Hf2PtN (Cmcm, No. 63), (010) slab | DFT (r2SCAN) | work function 4.58 eV
AlRh2S4 (C2/m, No. 12), (010) slab | r2SCAN+rVV10 | work function 5.32 eV
Ti2TcFe (P4/mmm, No. 123), (101) slab | DFT (r2SCAN) | work function 3.27 eV
Mn2Co8Ir10B (P-6m2, No. 187), (0001) slab | DFT (r2SCAN) | work function 5.11 eV
ZrNbNi6 (Cmmm, No. 65), (201) slab, nonmagnetic calculation | DFT (PBEsol) | work function 4.39 eV
Cu2GeTeSe2 (Imm2), (010) surface | DFT (r2SCAN) | work function 4.50 eV
BaCu4O4 (P4/nbm), (001) surface | DFT (r2SCAN) | work function 4.59 eV
SrPd2As2 (P4/mmm), (001) surface | DFT (r2SCAN) | work function 2.53 eV
NaNb9C6S6 (P-31m, No. 162), (0001) slab | DFT (r2SCAN) | work function 2.96 eV
ZrGa2Al (I4/mmm, No. 139), (111) slab | DFT (r2SCAN) | work function 4.00 eV
Ta2Au6Al (C2/m, No. 12), (20-1) slab | DFT (r2SCAN) | work function 5.02 eV
PdCu4AgAu6 (Pmmm), (113) surface | DFT (r2SCAN) | work function 4.95 eV
IrAs2 (P2/c), (011) surface | DFT (r2SCAN) | work function 5.04 eV
TaNi5BiSe (Cmmm, No. 65), (010) slab, nonmagnetic calculation | r2SCAN+rVV10 | work function 3.96 eV
CaAl3 (P63/mmc), (0001) surface | DFT (r2SCAN) | work function 2.83 eV
BaPdSi (P213), (201) surface | DFT (r2SCAN) | work function 3.13 eV